Simulation summary

Calculations on B2 BeTi (at the r2SCAN equilibrium geometry) with r2SCAN yield a ⟨v_F⟩ of 3.64 ×10⁵ m/s.